Calculated properties

compound; symmetry; method; remark; result
Ca2LaO6Ru; Pc, No. 7; r²SCAN; -; "hole effective mass at 3° from the c axis 14 m_0; b-axis hole effective mass 14 m_0; valence-band hole effective mass at an angle of 3° to the reciprocal axis a* 25 m_0"
DyK2TbTe4; P2/m, No. 10; HSE06; 4f levels left out; calculated bandgap energy 1.90 eV